Relaxed structures from a DFT study of the aqueous equilibrium [Hg(H2O)6]²⁺ + C10H12N2O8⁴⁻ ⇌ [Hg(C10H12N2O8)(H2O)]²⁻ + 5 H2O; ligand, in any protonation state: ethylenediaminetetraacetate

They can include metastable forms and fragments. Learned potentials proposed many of the starting structures.

A dissolved species (10 C, 14 H, 1 Hg, 2 N and 9 O atoms, charge -2, singlet), relaxed in B3LYP-D4 in a continuum of water:
36
pbc="F F F"
Hg -0.881 0.782 0.533
O -2.759 -0.784 0.896
C -2.544 -1.949 0.445
O -3.423 -2.833 0.309
C -1.123 -2.318 -0.018
N -0.067 -1.516 0.601
C 0.149 -1.894 2
C 0.68 -0.775 2.913
O 1.352 -1.138 3.909
O 0.369 0.426 2.655
C 1.195 -1.504 -0.161
C 1.151 -0.647 -1.425
N 0.858 0.777 -1.175
C 1.98 1.516 -0.596
C 1.571 2.805 0.141
O 0.391 2.907 0.592
O 2.465 3.674 0.283
C 0.333 1.439 -2.372
C -1.156 1.186 -2.668
O -1.946 0.978 -1.7
O -1.508 1.262 -3.87
H -1.107 -2.162 -1.107
H -0.962 -3.396 0.158
H -0.814 -2.195 2.44
H 0.823 -2.765 2.073
H 1.477 -2.532 -0.452
H 1.984 -1.137 0.509
H 0.38 -1.029 -2.109
H 2.119 -0.753 -1.948
H 2.482 0.887 0.153
H 2.731 1.771 -1.364
H 0.423 2.529 -2.244
H 0.925 1.17 -3.263
O -2.558 2.292 1.578
H -2.913 1.859 2.371
H -2.077 3.066 1.914

A dissolved species (10 C, 12 H, 1 Hg, 2 N and 8 O atoms, charge -2, singlet), relaxed in B3LYP-D4 in a continuum of water:
33
pbc="F F F"
Hg -0.927 -1.199 0.574
O 0.342 -2.061 2.332
C 1.45 -1.456 2.53
O 2.165 -1.635 3.537
C 1.931 -0.413 1.504
N 1.41 -0.63 0.156
C 2.065 -1.756 -0.514
C 1.184 -2.546 -1.498
O -0.061 -2.627 -1.278
O 1.778 -3.123 -2.441
C 1.375 0.571 -0.697
C 0.292 1.585 -0.323
N -1.082 1.053 -0.356
C -1.615 0.808 -1.694
C -2.751 -0.232 -1.724
O -2.805 -1.122 -0.809
O -3.555 -0.172 -2.677
C -1.997 1.849 0.464
C -1.97 1.545 1.973
O -1.688 0.37 2.358
O -2.293 2.484 2.739
H 1.582 0.562 1.878
H 3.035 -0.393 1.518
H 2.379 -2.49 0.244
H 2.979 -1.426 -1.038
H 1.225 0.233 -1.732
H 2.35 1.091 -0.672
H 0.472 1.963 0.693
H 0.388 2.45 -1.004
H -0.819 0.407 -2.338
H -1.98 1.737 -2.166
H -3.031 1.643 0.147
H -1.825 2.928 0.315

A dissolved species (10 C, 14 H, 1 Hg, 2 N and 9 O atoms, charge -2, singlet), relaxed in B3LYP-D4 in a continuum of water:
36
pbc="F F F"
Hg -0.536 0.03 -1.242
O 0.678 -1.751 -2.264
C 1.585 -2.26 -1.529
O 2.174 -3.332 -1.786
C 1.965 -1.553 -0.215
N 1.671 -0.121 -0.21
C 2.623 0.636 -1.026
C 2.062 1.902 -1.698
O 0.837 1.932 -2.024
O 2.884 2.818 -1.939
C 1.512 0.464 1.133
C 0.215 0.073 1.841
N -1.011 0.453 1.115
C -2.166 -0.331 1.56
C -2.235 -1.777 1.039
O -1.686 -2.052 -0.07
O -2.889 -2.588 1.736
C -1.298 1.888 1.143
C -2.2 2.365 -0.011
O -2.206 1.706 -1.101
O -2.858 3.41 0.178
H 3.031 -1.75 -0.006
H 1.382 -2.049 0.575
H 2.97 -0.001 -1.853
H 3.515 0.911 -0.437
H 1.562 1.556 1.023
H 2.357 0.171 1.783
H 0.186 -1.014 1.993
H 0.223 0.533 2.846
H -3.085 0.154 1.196
H -2.226 -0.346 2.663
H -0.358 2.45 1.043
H -1.76 2.19 2.098
O -2.473 -1.216 -2.575
H -2.424 -1.738 -1.745
H -2.017 -1.762 -3.234

A dissolved species (10 C, 12 H, 1 Hg, 2 N and 8 O atoms, charge -2, singlet), relaxed in B3LYP-D4 in a continuum of water:
33
pbc="F F F"
Hg 0.629 -1.161 -1.022
O 0.265 -0.569 -3.205
C -0.219 0.6 -3.4
O -0.375 1.094 -4.533
C -0.574 1.482 -2.19
N -0.948 0.739 -0.987
C -2.322 0.227 -1.055
C -2.585 -1.176 -0.475
O -1.66 -2.04 -0.494
O -3.754 -1.394 -0.071
C -0.651 1.444 0.272
C -0.423 0.511 1.465
N 0.747 -0.371 1.315
C 0.657 -1.617 2.075
C 1.421 -2.801 1.457
O 1.592 -2.846 0.19
O 1.802 -3.702 2.23
C 2.024 0.319 1.528
C 2.679 0.994 0.307
O 2.488 0.511 -0.847
O 3.436 1.965 0.555
H 0.332 2.069 -1.978
H -1.36 2.19 -2.501
H -3.021 0.936 -0.581
H -2.617 0.146 -2.113
H -1.482 2.123 0.534
H 0.235 2.072 0.112
H -1.309 -0.117 1.623
H -0.312 1.143 2.365
H 1.001 -1.493 3.116
H -0.396 -1.935 2.114
H 2.771 -0.415 1.867
H 1.927 1.071 2.329

A dissolved species with 12 outer waters (10 C, 38 H, 1 Hg, 2 N and 21 O atoms, charge -2, singlet), relaxed in B3LYP-D4 in a continuum of water:
72
pbc="F F F"
Hg 0.339 -0.068 -0.909
O 2.457 -1.441 -2.163
C 3.134 -1.76 -1.151
O 3.641 -2.9 -0.951
C 3.362 -0.717 -0.056
N 2.582 0.52 -0.208
C 3.156 1.41 -1.224
C 2.16 2.375 -1.876
O 0.94 2.069 -1.945
O 2.646 3.432 -2.368
C 2.415 1.229 1.078
C 1.402 0.574 2.011
N 0.039 0.519 1.447
C -0.766 -0.535 2.072
C -0.472 -1.956 1.587
O 0.261 -2.131 0.578
O -1.033 -2.892 2.223
C -0.64 1.816 1.498
C -1.792 1.962 0.502
O -1.885 1.161 -0.468
O -2.595 2.914 0.712
H 4.444 -0.493 -0.013
H 3.103 -1.192 0.898
H 3.56 0.802 -2.046
H 3.994 1.989 -0.802
H 2.108 2.259 0.855
H 3.385 1.291 1.602
H 1.711 -0.453 2.244
H 1.396 1.13 2.965
H -1.828 -0.359 1.853
H -0.662 -0.512 3.171
H 0.077 2.615 1.258
H -1.022 2.025 2.513
O -0.881 -1.256 -2.436
H -1.623 -1.755 -1.981
H -0.298 -1.978 -2.795
O 0.966 5.024 -3.821
H 1.542 5.717 -4.177
H 1.57 4.443 -3.291
O 0.788 -3.247 -3.222
H 1.536 -2.645 -2.973
H 0.724 -3.817 -2.426
O -2.854 -2.666 -1.335
H -2.521 -3.377 -0.739
H -3.322 -2.015 -0.754
O -6.121 0.764 -0.761
H -5.675 1.649 -0.801
H -6.808 0.86 -0.084
O -2.993 -2.468 4.085
H -2.261 -2.596 3.433
H -2.638 -2.805 4.921
O 3.756 -3.869 1.62
H 3.757 -3.487 0.708
H 2.853 -4.203 1.732
O 5.25 4.229 -2.213
H 4.313 3.91 -2.226
H 5.325 4.738 -1.393
O -2.367 4.717 2.753
H -2.87 4.347 3.492
H -2.43 4.032 2.041
O -4.731 3.108 -0.937
H -5.205 3.902 -0.649
H -3.936 3.048 -0.34
O -1.879 -4.696 0.338
H -1.524 -4.128 1.067
H -1.087 -5.048 -0.097
O -3.93 -0.667 0.159
H -3.219 -0.029 -0.061
H -4.754 -0.229 -0.161
O 1.121 -4.406 -0.637
H 0.755 -3.63 -0.144
H 2.052 -4.155 -0.781

A dissolved species with 12 outer waters (10 C, 36 H, 1 Hg, 2 N and 20 O atoms, charge -2, singlet), relaxed in B3LYP-D4 in a continuum of water:
69
pbc="F F F"
Hg 0.512 -0.3 -0.944
O -0.104 0.522 -2.979
C -0.752 1.616 -2.96
O -1.041 2.25 -4.003
C -1.165 2.249 -1.625
N -1.311 1.296 -0.524
C -2.599 0.596 -0.574
C -2.611 -0.881 -0.164
O -1.562 -1.573 -0.26
O -3.729 -1.338 0.203
C -1.004 1.863 0.804
C -0.52 0.832 1.829
N 0.751 0.176 1.465
C 0.92 -1.154 2.05
C 1.728 -2.131 1.191
O 1.84 -1.942 -0.062
O 2.218 -3.131 1.772
C 1.926 1.029 1.684
C 2.322 1.969 0.538
O 2.077 1.638 -0.653
O 2.945 3.016 0.869
H -0.363 2.961 -1.381
H -2.084 2.835 -1.789
H -3.352 1.129 0.031
H -2.967 0.598 -1.611
H -1.902 2.351 1.224
H -0.248 2.646 0.673
H -1.279 0.052 1.966
H -0.414 1.353 2.797
H 1.384 -1.113 3.05
H -0.066 -1.624 2.173
H 2.809 0.388 1.832
H 1.804 1.626 2.602
O -0.097 1.305 -6.404
H -0.377 1.972 -7.049
H -0.433 1.64 -5.537
O 2.166 3.51 -2.701
H 2.077 2.799 -2.027
H 2.782 4.128 -2.257
O 1.169 -4.16 -1.695
H 1.489 -3.354 -1.245
H 0.921 -4.733 -0.936
O -4.232 -3.946 0.772
H -4.86 -3.937 1.509
H -4.072 -2.99 0.557
O -1.498 -3.8 1.371
H -2.439 -4.066 1.284
H -1.447 -3.005 0.788
O 3.449 3.878 3.409
H 2.708 4.458 3.639
H 3.226 3.535 2.508
O 1.047 -4.072 4.11
H 0.119 -4.179 3.853
H 1.477 -3.702 3.306
O 3.842 4.9 -0.876
H 3.55 4.188 -0.249
H 4.79 4.747 -1.004
O -6.063 0.057 0.449
H -5.188 -0.397 0.366
H -6.063 0.428 1.344
O 0.606 -5.417 0.775
H -0.215 -4.903 0.984
H 1.31 -4.866 1.162
O 4.169 -4.558 0.405
H 3.475 -4.047 0.882
H 4.787 -4.834 1.097
O -2.468 4.591 -4.11
H -1.945 3.758 -4.017
H -1.925 5.269 -3.683
